Calculated properties

PBE predicts that V2NbMoO8 (Pm) has a volume of 11.0 Å³/atom. PBE predicts that Bi2TiFeO6 (Amm2, #38) has a highest spin magnetic moment among all atomic sites of 3.478 μB. LDA predicts that a nanosheet of GeBi2Te4 has a calculated smallest valence-to-conduction band gap at the same k-point of 0.659 eV. LDA predicts that AuNiO2 (P63/mmc) (-3% uniaxial strain along [1-100]) has a density of states within about 0.2 eV of the Fermi energy of 0.621 states/eV per atom, a spin polarisation near the Fermi level of 33.81 % and a highest spin magnetic moment among all atomic sites of 0.338 μB.